Calculated properties

4H-SiC in P63mc, Mg on Si's site next to Ti on Si's site, on the quasi-cubic site of Si and the quasi-cubic site of Si, net spin 2 μB at charge 0 and 1 μB at charge -1; DFT-r2SCAN (remark: the spin is unsure); mass-weighted displacement ΔQ between the charge states (0/-1): 0.59 amu^½ Å; largest displacement of an atom between the charge states (0/-1): 0.04 Å
adsorbed OH on Ir(211) with preadsorbed O at 9.1 atoms/nm², slab cell with a surface area of 1.09 nm²; rev-vdW-DF2 (remark: this method missed its lab check on clean surfaces; the layer rearranges into a higher form than its reference, and a lower one may exist; the layer has a lower arrangement that the search missed; the search may have missed a lower arrangement of the layer); formation energy (against H2O(g) and H2(g)): 0.16 eV; change in adsorption energy from the clean surface (positive if weaker): 0.84 eV
amorphous HfO2 with 6.7 OH groups/nm², C atom (in C6H17HfN2O; bonded to 3 H and N; one of 2 alike) of the adsorbed product of the step O-Hf(NEtMe)3* + H2O → O-Hf(NEtMe)2(OH)* + HNEtMe (earlier: Hf(NEtMe)4 binds at O-H and loses NEtMe as HNEtMe), 0.84 nm⁻² coverage; HSE06 ΔSCF on r2SCAN+rVV10 geometries (remark: not checked against measurements; one small patch, and a learned potential made the glass; the product may have lower forms); core-level C 1s binding-energy shift (relative to C bonded to 3 H and N in gaseous Hf(NEtMe)4, a mean over 4 such atoms): -1.15 eV
C2H5 adsorbed on the Rh(111) surface precovered with 3.0 × 10^14 PF3/cm², slab cell with a surface area of 1.01 nm²; rev-vdW-DF2; shortest bond from adsorbate C to surface Rh: 2.10 Å; longest C-H bond length within the adsorbate: 1.11 Å; C-C bond length within the adsorbate: 1.51 Å
cubic HfN in Fm-3m, unsupported 1.35-nm-thick nanosheet with (100) faces, made, 6-atomic-layer film with current flowing along [001] at 300 K; RPBE on rescaled r2SCAN geometries (remark: not checked against measurements); ballistic conductance per width: 14.4 G₀/nm; ballistic conductance per cross-sectional area: 0.816 ×10¹⁵ S/m²; ratio to the bulk's ballistic conductance per area: 0.783; ratio to the bulk's conductivity (at the same constant relaxation time): 0.727
amorphous In-Zn mixed oxide with a molar In-to-Zn ratio of 1:2, O atom (bonded to 1 In and 2 Zn; 3.42 Å from the defect) at an O vacancy holding two H (charge 0; as two H on metals; the missing O was bonded to 2 In and 2 Zn; nearest metals In at 2.1 Å, Zn at 2.2 Å, Zn at 2.4 Å, In at 2.8 Å and Zn at 3.0 Å); DFT-r2SCAN (remark: not checked against measurements; a learned potential made the glass; includes a lasting rearrangement of the glass; with the core hole its sign may differ); initial-state O 1s binding-energy shift (relative to its element's mean in the defect-free film): -0.34 eV; initial-state O 1s binding-energy shift (relative to the same atom without the defect): 0.06 eV
Si–Si scission by HF(aq) in SiH3-SiH3 (Si cluster model), associative pathway, 6 additional explicit waters, etchant concentration 1 mol/L; DLPNO-CCSD(T)/CBS//B3LYP-D4 plus ωB97M-V/SMD solvation (remark: this method missed its lab check); Gibbs energy barrier at 25 °C (largest rise from the reactants or any minimum reached first): 103.9 kJ/mol; log10 of the Eyring rate per bond in s⁻¹ (25 °C, 1 mol/L of etchant): -5.4
BAs (F-43m) with Si replacing 1.56% of the B atoms (5.7×10²⁰ cm⁻³), without spin-orbit coupling, periodic arrangement of neutral dopant atoms, undoped bulk r2SCAN cell dimensions; LAK on r2SCAN geometries (remark: not checked against measurements); number of free electrons per dopant: 1
SiH4(ads) → SiH3(ads) + H(ads) on Me-amd-precovered (3.1 nm⁻²) Ru(0001), 1.59 nm² cell, Me-amd: N,N'-dimethylacetamidinate; harmonic transition-state theory on optB88-vdW//rev-vdW-DF2 (remark: the same calculation in rev-vdW-DF2 missed its lab check on clean surfaces' barriers; an adsorbed state may be short-lived; it may split as it lands); log10 of the forward rate constant in s⁻¹ (200 °C): 12.9; log10 of the forward rate constant in s⁻¹ (300 °C): 12.9; log10 of the forward rate constant in s⁻¹ (400 °C): 12.9
*MoOCl4 + *SiI3 → *MoOCl3 + *SiClI3 on Si-terminated Mo5Si3(110); rev-vdW-DF2 (remark: this method missed its lab check; a much lower path may exist; the path's real top is probably higher; only an estimate, as no saddle converged); activation barrier from the separately adsorbed reactants: 2.79 eV
clean Cu(111), O atom (bonded to 3 Cu of the surface) of the adsorbed product of the step MoO2Cl2 → MoOCl2* + O*, 1.14 nm⁻² coverage; r2SCAN ΔSCF on r2SCAN+rVV10 geometries (remark: its lab check passed, but had no case like this; not fully relaxed in its magnetic state; the product may have lower forms); core-level O 1s binding energy (from the Fermi level, calibrated to one measured line): 528.71 eV
tetragonal NbAl3 in I4/mmm, osmium impurity atoms dissolved, element-rich limits at μi = μi(pure element) or where a vacancy formation energy reaches zero, other compounds neglected; optB86b-vdW on r2SCAN geometries (remark: the same calculation in r2SCAN missed its lab check); equilibrium activation energy of diffusion by Al vacancies, from its most stable site (Nb-rich): 2.71 eV; equilibrium activation energy of diffusion by Al vacancies, from its most stable site (Al-rich): 5.18 eV
the reaction WO2Cl2* → WO2Cl* + Cl* on Si-terminated tetragonal WSi2(112) precovered with 4.0 N(CH3)2 per nm², 1.24 nm² cell; RPBE//rev-vdW-DF2 (remark: the saddle has no imaginary mode on a rigid slab; the surface itself rearranges; the layer rearranges into a higher form than its reference, and a lower one may exist); energy of the transition state less that on the clean surface, both relative to the gas: 2.99 eV
pristine InP(110) surface, etch step *In + *PH2 + HBr(g) → *In-Br + PH3(g) (HBr turning PH2 into PH3; once the site has reacted with 2 HBr), 1.47 nm² slab cell; r2SCAN+rVV10 (remark: the reference surface relaxed to a lower form); zero-point correction to the activation barrier (from the adsorbed state): -0.02 eV; zero-point correction to the transition-state energy (relative to the separated reactants): 0.02 eV; zero-point correction to the adsorption energy before reaction: 0.04 eV; zero-point correction to the reaction energy (from the separated reactants to the separated products): 0.01 eV
bilayer of α-In2Se3-type Al2Te3, upper layer fourfold side up and lower layer fourfold side down, sliding from AbBcA BaCcB to AbBcA CbAaC stacking, stacking written from the bottom layer up, anion sites capitalized; DFT (LDA) (remark: not checked against measurements; the LDA lacks long-range dispersion); interlayer binding energy: 10.57 meV/Å²
alpha-Al2O3 in R-3c, Mg on Al's site next to N on O's site, charge +3, C1 symmetry, local vibrational mode: the 2nd highest of 2, an asymmetric O-N-O stretch; RPBE at r2SCAN's lattice (remark: its lab check passed, but had no case like this); harmonic wavenumber: 939 cm-1
bare β-Ga2O3(010), F atom (in C4F5; bonded to C; F-C 1.30 Å) of reacted hexafluorobutadiene (split into F (on Ga) and C4F5 (on Ga and O)), coverage 0.73 per nm²; r2SCAN+rVV10 (remark: the surface is metastable, as it has a lower form; other products may be lower); height above the adsorbate-free surface's top heavy atom: 1.9 Å
2H-AlN, Ti-on-Al substitution neighboring a Hf-on-Al substitution (TiAl–HfAl), charge -1, spin 3/2, about C1 symmetry, nucleus: Al with 4 N at 1.82 to 1.91 Å, 3.12 Å from the atom with the most spin; DFT-HSE06 (remark: the ground state is unsure); quadrupole coupling eQVzz/h of ²⁷Al: -3.54 MHz; field-gradient asymmetry η: 0.34; net spin on the atom (in its Voronoi cell): 0.018 electrons; net s spin on the atom (in its PAW sphere): 0.004 electrons; net p spin on the atom (in its PAW sphere): 0.004 electrons; net d spin on the atom (in its PAW sphere): 0.003 electrons
Hf2Si2O5N2 in non-crystalline form, reaction Hf-O + H2 → Hf-H + H-O of one molecule with one Hf-O bond, minimum from a search over such bonds; rev-vdW-DF2 on r2SCAN+rVV10 geometries (remark: the same calculation in r2SCAN+rVV10 missed its lab check on reaction energies; a learned potential made the glass; the search is unsure in glasses with a metal); reaction energy (from the free gas and the empty glass, negative if favourable): -0.21 eV
amorphous In-Zn mixed oxide with a molar In-to-Zn ratio of 5:1, O atom (bonded to 4 In at 2.08 to 2.26 Å), defect-free, melt-quenched sample 7; LAK on r2SCAN geometries (remark: such values missed their lab check; a learned potential made the glass); quadrupole coupling C_Q of ¹⁷O: -2.08 MHz
Al0.25Ga0.75N coherently grown on (0001)-oriented GaN, N vacancy (charge -1; 4.2 Å into the GaN from the interface at the Ga face (0001) of GaN; nearest its centre are Ga at 1.8 Å, Ga at 1.8 Å and Ga at 1.8 Å) in a stack; PBEsol on HSE06 geometries (remark: atoms' shifts narrowly missed their lab check; one small model of the interface; the alloy is an ordered stand-in); initial-state N 1s binding-energy shift caused by the defect (mean over 2 atoms 3.2 Å from the defect's centre): -0.43 eV; initial-state N 1s binding-energy shift caused by the defect (mean over 4 atoms 3.3 Å from the defect's centre): -0.49 eV; initial-state N 1s binding-energy shift caused by the defect (one atom 3.4 Å from the defect's centre): -0.62 eV
Si (Fd-3m) doped with 1.56 at.% substitutional O (7.7×10²⁰ cm⁻³), host at its undoped r2SCAN lattice constants, regularly spaced neutral dopants with local mm2 symmetry, without spin-orbit effects; LAK on r2SCAN geometries (remark: not checked against measurements); dopant scattering potential for electrons (rms matrix element times cell volume, between states 0.58 Å⁻¹ apart and 0.04 eV from the band edge): 22 eV Å³
hydroxylated bixbyite In2O3(111), with 3.4 bridging OH per nm², reaction O-H* + Hf(NEtMe)4 → O-Hf(NEtMe)3* + HNEtMe (first ligand exchange), 1.78 nm² cell; r2SCAN+rVV10 (remark: this method missed its lab check on barriers; a barrierless path may exist; the path ends above the lowest product, and the step's own rise may be far lower); overall barrier (largest rise from any state to a later one, desorption included): 1.17 eV
SiH3N(CH3)2 adsorbed on Si-terminated CoSi2(111) with 3.4 EtCp groups per nm² adsorbed beforehand, slab cell with a surface area of 1.49 nm²; optB88-vdW//rev-vdW-DF2 (remark: the same calculation in rev-vdW-DF2 missed its lab check on clean surfaces; the layer has a lower arrangement that the search missed); adsorption energy (negative if bound): -0.56 eV
aqueous-phase reaction of two molecules of HF with the low-k SiCOH model cluster Si(CH3)2(OH)–OSiH3 that breaks the Si–O bond, 3 extra explicit H2O, preassociated etchant at 1 mol/L, alternative to the lowest path found, direct route, no adduct; ωB97M-V/SMD//B3LYP-D4 (remark: this method missed its lab check); Gibbs energy barrier at 25 °C (largest rise from the reactants or any minimum reached first): 79.8 kJ/mol
phosphorus-doped oxide (PSG) with 1 P per 8 Si (Si32P4O74 cell), reaction P=O + HCl → P(Cl)-OH of one molecule with one P=O bond, at one 1.45 Å bond picked as typical, with the attacked P bonded to O at 1.45, O at 1.55, O at 1.55 and O at 1.59 Å, and the double bond's O to 1 P, in the product; r2SCAN+rVV10 (remark: the glass is a bond-switching model); Bader charge of the attacked P: 3.62 e; Bader charge of the double bond's O: -1.42 e; Bader charge of the molecule's Cl: -0.58 e; Bader charge of the transferred H: 0.67 e
N on Si's site near the interface of pseudomorphic Si0.75Ge0.25 on Si(001), 3.1 Å into the Si0.75Ge0.25 from interface 1, at a site bonded to 4 Si, Fermi level at the VBM of Si0.75Ge0.25, against N2 molecules and Si; DFT-r2SCAN (remark: one site in one model; not checked against measurements); formation energy (charge +1): 1.46 eV; formation energy (charge 0): 1.30 eV; formation energy (charge -1): 1.68 eV
zinc blende GaP, H at an interstitial site neighboring a Te-on-P substitution (H_i–Te_P), charge +1, spin 1/2, about Cs symmetry, nucleus: Te with 4 Ga at 2.62 to 2.66 Å and 1 H at 2.64 Å, part of the defect, 5.98 Å from the atom with the most spin; PBEsol on HSE06 geometries (remark: this charge is never the stable one; the isotropic part lacks core polarization; in a test radical the isotropic part was over 25% off the all-electron value); isotropic ¹²⁵Te hyperfine coupling a: 5.01 MHz; axial ¹²⁵Te hyperfine coupling b (A∥ = a + 2b): -6.11 MHz
tetragonal (P42/nmc) HfO2 with La on 12.5% of the cation sites and compensating vacancies on 3.12% of the O sites, clamped to the polar phase's (111) plane at +2% biaxial strain, in its own lowest orientation, one quasi-random Hf28La4O62 cell; DFT-PBEsol (remark: the same calculation in r2SCAN+rVV10 missed its lab check; the tetragonal cell is distorted, and is tetragonal only on average); energy relative to the monoclinic film: -46.6 meV per formula unit
amorphous Ga-Zn mixed oxide with a molar Ga-to-Zn ratio of 1:2, O atom (neighbours Ga at 1.85 Å (which has 4 O), Zn at 1.92 Å (4 O), Zn at 1.94 Å (4 O)), defect-free, melt-quenched sample 1, broadened by 1 eV, energy scale aligned to the experimental peak of ZnO; r2SCAN with half a core hole (remark: such values missed their lab check; a learned potential made the glass); onset of the O K-edge absorption (where the cross-section reaches 0.25 Mb): 532.08 eV; centroid of the O K-edge absorption (over 528 to 548 eV): 539.07 eV; peak energy of the O K-edge absorption (1st of 3 peaks): 536.2 eV; peak energy of the O K-edge absorption (2nd of 3 peaks): 537.9 eV; peak energy of the O K-edge absorption (3rd of 3 peaks): 541.7 eV
monoclinic ZrO2 in P21/c, Nb on Zr's site next to Sr on Zr's site, charge -2, spin 1/2, about C1 symmetry, nucleus: O with 3 Zr at 2.07 to 2.34 Å and 1 Nb at 2.29 Å, 2.29 Å from the atom with the most spin; DD-PBE0 on HSE06 geometries (remark: the sign means little, as η is near 1); quadrupole coupling eQVzz/h of ¹⁷O: -1.14 MHz
interfacial Zr in the Ir(111)/Si3N4(0001) coincidence interface (beta polymorph of Si3N4), one impurity atom per 1.60 nm², near-coincidence match of 25:3 surface cells, in-plane rotation 30°, misfit accommodated by straining Si3N4 3.2% and 3.2%; DFT-r2SCAN (remark: not checked against measurements; an idealized interface, with no sites tried inside the Si3N4); segregation energy from a substitutional site in bulk Ir (negative if bound) (most stable site): -2.01 eV